First-principles data

crystal & space group & method & hole eff. mass (directional harmonic avg.) [m0] & highest zone-center phonon frequency of the computed cell [cm^-1] & mixing energy relative to In6NP4As and Ga6NP4As in the R3 structure [meV per atom] \\
\hline
In2Ga4NP4As & P1 & DFT (r2SCAN) & 0.227 & 542.1 & -7.322 \\